formula & symmetry & functional & result & lab value \\
\hline
KSn2Br5 & I4/mcm & r²SCAN+rVV10 & volumetric mass density 4.56 g/cm³; E_hull (compound itself excluded from the hull) -15 meV atom⁻¹; energy of cohesion 3.05 eV/atom & - \\
Li4Mg4Si3 & Immm & r2SCAN meta-GGA & volumetric mass density 1.79 g/cm³; energy of cohesion 2.71 eV/atom & - \\
K2NiF4-type Rb2ZnF4 & I4/mmm & r²SCAN+rVV10 & volumetric mass density 4.54 g/cm³; E_hull (compound itself excluded from the hull) -10 meV atom⁻¹; energy of cohesion 3.89 eV/atom & - \\
LiTl2YCl6 & Fm-3m & r2SCAN meta-GGA & volumetric mass density 4.41 g/cm³; E_hull (compound itself excluded from the hull) 21 meV atom⁻¹; energy of cohesion 3.73 eV/atom & LiTl2YCl6 (phase not stated): density 4.58 g/cm³ (single crystal, 1% Ce-doped) \\